Computed values

Compound & System & Functional & Remark & Result \\
\hline
S-decorated O vacancy near the interface of amorphous HfO$_{2}$ on amorphous InGa$_{3}$Zn$_{2}$O$_{8}$ & distance from interface 1 into the amorphous InGa$_{3}$Zn$_{2}$O$_{8}$: 0.7 Å & r2SCAN & one site in one model; the glass itself may hold the carrier; includes a wider rearrangement of the stack; an unsure charge correction; the same calculation in HSE06 missed its lab check & transition level above valence band of amorphous InGa3Zn2O8 (+6/0) 1.57 eV \\
C_O + H near the interface of amorphous Al$_{2}$O$_{3}$ on amorphous InGa$_{3}$Zn$_{2}$O$_{8}$ & distance from interface 1 into the amorphous InGa$_{3}$Zn$_{2}$O$_{8}$: 1.0 Å & r2SCAN & one site in one model; a metastable level in HSE06; the glass itself may hold the carrier; the passivant doesn't stay bonded at the defect; includes a wider rearrangement of the stack; its depth differs with its charge; the same calculation in HSE06 missed its lab check & transition level above valence band of amorphous InGa3Zn2O8 (+2/+1) 1.61 eV \\